Relaxed structures from a DFT study of In on Ga's site next to Li on Ga's site in GaN (P63mc)

They can include metastable forms, forms that only their symmetry keeps from distorting, and reference structures, such as a clean host or a free molecule. Many lattices were held, and may come from another functional. Learned potentials proposed many of the starting structures, and made any amorphous part.

A supercell with the defect (34 Ga, 1 In, 1 Li and 36 N atoms, charge -2), relaxed in r2SCAN:
72
Lattice="-7.9599 2.7574 5.1846 7.9599 -2.7574 5.1846 4.7759 8.2721 5.1846" pbc="T T T"
N 0.003 1.866 1.956
Ga -1.578 0.92 2.584
Ga 1.591 0.911 2.627
N 6.383 -1.84 4.549
N -1.55 0.91 4.529
N 4.785 0.922 4.541
N -3.186 3.676 4.544
N -0.009 3.681 4.546
N 3.166 3.655 4.549
N 1.596 0.934 4.583
Ga 4.758 -0.935 5.163
Ga -3.139 1.822 5.218
Ga 0.006 1.84 5.196
Ga 3.194 1.823 5.187
Ga 6.355 1.854 5.192
Ga -1.601 4.602 5.189
Ga 1.583 4.596 5.181
Ga 4.75 4.576 5.19
Ga 3.146 7.348 5.183
N 4.804 -0.909 7.133
N 0.009 1.845 7.14
N 3.202 1.84 7.134
N 6.353 1.841 7.141
N -3.117 1.87 7.109
N 7.957 4.526 7.108
N -4.774 4.595 7.144
N -1.592 4.612 7.14
N 1.591 4.584 7.136
N 4.764 4.602 7.142
N -0.007 7.324 7.134
N 3.158 7.347 7.137
N 6.312 7.386 7.302
Ga 0.029 9.176 7.727
Ga -1.623 0.935 7.77
Ga 1.597 0.937 7.76
Ga 4.784 0.912 7.783
Ga 7.954 0.939 7.774
Ga -3.186 3.633 7.763
Ga -0.012 3.679 7.776
Ga 3.189 3.676 7.779
Ga 6.394 3.709 7.762
Ga 9.516 3.702 7.766
Ga -4.773 6.424 7.782
Ga -1.594 6.438 7.782
Ga 1.581 6.427 7.777
Ga 4.779 6.449 7.811
Li 7.978 6.43 7.817
N 1.599 1.059 9.686
N -0.011 3.707 9.731
N 3.195 3.692 9.73
N 6.357 3.673 9.724
N 9.526 3.666 9.727
N -1.606 6.445 9.728
N 1.612 6.408 9.719
N -3.304 9.124 9.683
N 0.146 9.109 9.657
N 4.767 6.431 9.767
N 7.969 6.431 9.833
Ga 7.946 4.621 10.347
Ga 6.4 7.336 10.349
Ga -0.009 1.868 10.373
Ga 3.201 1.862 10.378
Ga 1.598 4.593 10.379
Ga 4.784 4.599 10.37
Ga 0.026 7.325 10.403
Ga 3.18 7.354 10.373
In -1.556 10.089 10.428
N 1.607 4.584 12.33
N 4.773 4.586 12.317
N 3.172 7.358 12.317
N 6.361 7.356 12.352
Ga 4.752 6.432 12.94

A supercell with the defect (34 Ga, 1 In, 1 Li and 36 N atoms, charge -2), relaxed in HSE06:
72
Lattice="-7.9599 2.7574 5.1846 7.9599 -2.7574 5.1846 4.7759 8.2721 5.1846" pbc="T T T"
N 0.001 1.866 1.956
Ga -1.579 0.92 2.584
Ga 1.591 0.91 2.626
N 6.383 -1.84 4.55
N -1.551 0.91 4.53
N 4.784 0.923 4.542
N -3.186 3.678 4.544
N -0.009 3.681 4.547
N 3.167 3.655 4.549
N 1.596 0.934 4.584
Ga 4.757 -0.935 5.164
Ga -3.139 1.823 5.218
Ga 0.006 1.84 5.195
Ga 3.193 1.824 5.186
Ga 6.355 1.853 5.19
Ga -1.6 4.602 5.188
Ga 1.583 4.596 5.18
Ga 4.75 4.577 5.189
Ga 3.147 7.347 5.182
N 4.803 -0.909 7.136
N 0.01 1.846 7.14
N 3.201 1.841 7.135
N 6.353 1.838 7.141
N -3.111 1.874 7.107
N 7.957 4.517 7.105
N -4.774 4.595 7.143
N -1.591 4.613 7.14
N 1.591 4.584 7.136
N 4.764 4.602 7.142
N -0.006 7.324 7.137
N 3.158 7.348 7.138
N 6.304 7.39 7.296
Ga 0.029 9.176 7.729
Ga -1.623 0.935 7.768
Ga 1.596 0.937 7.76
Ga 4.784 0.912 7.781
Ga 7.954 0.937 7.773
Ga -3.185 3.633 7.761
Ga -0.012 3.679 7.774
Ga 3.189 3.676 7.778
Ga 6.394 3.707 7.761
Ga 9.516 3.701 7.765
Ga -4.774 6.423 7.78
Ga -1.593 6.437 7.781
Ga 1.582 6.428 7.776
Ga 4.78 6.449 7.81
Li 7.977 6.428 7.816
N 1.599 1.057 9.687
N -0.011 3.706 9.731
N 3.195 3.692 9.73
N 6.357 3.673 9.726
N 9.527 3.666 9.728
N -1.606 6.444 9.728
N 1.613 6.408 9.72
N -3.302 9.125 9.684
N 0.141 9.112 9.662
N 4.767 6.431 9.768
N 7.969 6.431 9.842
Ga 7.947 4.622 10.348
Ga 6.4 7.336 10.349
Ga -0.008 1.868 10.372
Ga 3.2 1.863 10.375
Ga 1.598 4.594 10.378
Ga 4.783 4.599 10.369
Ga 0.026 7.326 10.402
Ga 3.182 7.354 10.372
In -1.558 10.091 10.427
N 1.607 4.582 12.33
N 4.773 4.586 12.318
N 3.172 7.357 12.318
N 6.36 7.357 12.355
Ga 4.752 6.432 12.94

A supercell with the defect (34 Ga, 1 In, 1 Li and 36 N atoms, charge -2), relaxed in PBEsol:
72
Lattice="-7.9599 2.7574 5.1846 7.9599 -2.7574 5.1846 4.7759 8.2721 5.1846" pbc="T T T"
N 0.002 1.867 1.956
Ga -1.578 0.92 2.584
Ga 1.59 0.913 2.626
N 6.382 -1.84 4.548
N -1.55 0.91 4.529
N 4.785 0.922 4.54
N -3.186 3.677 4.544
N -0.009 3.681 4.546
N 3.167 3.655 4.549
N 1.597 0.934 4.582
Ga 4.757 -0.935 5.164
Ga -3.138 1.823 5.219
Ga 0.006 1.84 5.196
Ga 3.194 1.823 5.186
Ga 6.355 1.853 5.191
Ga -1.601 4.602 5.189
Ga 1.583 4.596 5.181
Ga 4.75 4.576 5.191
Ga 3.146 7.348 5.183
N 4.804 -0.909 7.134
N 0.01 1.845 7.14
N 3.202 1.841 7.134
N 6.352 1.84 7.141
N -3.116 1.87 7.109
N 7.957 4.523 7.107
N -4.773 4.594 7.144
N -1.592 4.613 7.139
N 1.591 4.584 7.136
N 4.764 4.603 7.142
N -0.007 7.324 7.135
N 3.157 7.348 7.137
N 6.312 7.386 7.304
Ga 0.029 9.176 7.727
Ga -1.621 0.936 7.769
Ga 1.598 0.937 7.759
Ga 4.784 0.912 7.783
Ga 7.954 0.94 7.774
Ga -3.184 3.633 7.762
Ga -0.012 3.679 7.775
Ga 3.189 3.676 7.779
Ga 6.394 3.708 7.762
Ga 9.517 3.7 7.766
Ga -4.773 6.423 7.782
Ga -1.594 6.438 7.783
Ga 1.581 6.428 7.777
Li 7.98 6.427 7.816
Ga 4.777 6.45 7.81
N 1.599 1.061 9.685
N -0.011 3.706 9.731
N 3.195 3.692 9.73
N 6.357 3.673 9.724
N 9.526 3.666 9.727
N -1.606 6.445 9.728
N 1.613 6.408 9.719
N -3.305 9.123 9.682
N 0.146 9.109 9.659
N 4.767 6.432 9.766
N 7.969 6.431 9.833
Ga 7.946 4.621 10.348
Ga 6.401 7.335 10.349
Ga -0.009 1.867 10.374
Ga 3.201 1.862 10.378
Ga 1.598 4.593 10.38
Ga 4.783 4.599 10.369
Ga 0.025 7.324 10.403
Ga 3.181 7.354 10.373
In -1.557 10.09 10.429
N 1.608 4.582 12.33
N 4.773 4.586 12.317
N 3.171 7.358 12.317
N 6.36 7.357 12.352
Ga 4.753 6.433 12.94

A supercell with the defect (34 Ga, 1 In, 1 Li and 36 N atoms, charge -2), relaxed in RPBE:
72
Lattice="-7.9599 2.7574 5.1846 7.9599 -2.7574 5.1846 4.7759 8.2721 5.1846" pbc="T T T"
N 0.004 1.865 1.956
Ga -1.579 0.92 2.584
Ga 1.592 0.909 2.626
N 6.383 -1.84 4.548
N -1.552 0.911 4.53
N 4.785 0.922 4.54
N -3.186 3.674 4.545
N -0.01 3.681 4.546
N 3.166 3.655 4.55
N 1.596 0.934 4.583
Ga 4.756 -0.936 5.158
Ga -3.141 1.821 5.223
Ga 0.006 1.84 5.196
Ga 3.195 1.823 5.187
Ga 6.355 1.854 5.192
Ga -1.601 4.602 5.19
Ga 1.583 4.596 5.181
Ga 4.751 4.577 5.191
Ga 3.148 7.348 5.183
N 4.804 -0.908 7.129
N 0.005 1.844 7.141
N 3.202 1.84 7.135
N 6.353 1.844 7.142
N -3.141 1.857 7.118
N -4.775 4.595 7.144
N -1.595 4.61 7.141
N 1.59 4.583 7.136
N 4.764 4.603 7.142
N 7.957 4.551 7.116
N -0.007 7.323 7.13
N 3.161 7.348 7.137
N 6.334 7.373 7.317
Ga 0.029 9.176 7.723
Ga -1.628 0.936 7.769
Ga 1.596 0.934 7.758
Ga 4.784 0.912 7.783
Ga 7.955 0.94 7.774
Ga -3.189 3.628 7.762
Ga -0.013 3.678 7.776
Ga 3.189 3.676 7.78
Ga 6.397 3.714 7.762
Ga 9.514 3.706 7.766
Ga -4.773 6.425 7.782
Ga -1.593 6.438 7.783
Ga 1.581 6.428 7.777
Ga 4.782 6.45 7.81
Li 7.982 6.424 7.818
N 1.599 1.057 9.686
N -0.011 3.706 9.732
N 3.194 3.692 9.73
N 6.357 3.672 9.723
N 9.527 3.666 9.727
N -1.604 6.447 9.729
N 1.611 6.408 9.72
N -3.301 9.125 9.683
N 0.148 9.109 9.653
N 4.767 6.432 9.767
N 7.971 6.43 9.808
Ga 7.946 4.624 10.343
Ga 6.404 7.334 10.342
Ga -0.009 1.866 10.374
Ga 3.201 1.861 10.378
Ga 1.597 4.593 10.38
Ga 4.784 4.599 10.37
Ga 0.025 7.328 10.408
Ga 3.18 7.355 10.373
In -1.552 10.088 10.436
N 1.606 4.587 12.331
N 4.773 4.586 12.318
N 3.171 7.359 12.318
N 6.362 7.356 12.347
Ga 4.755 6.434 12.938
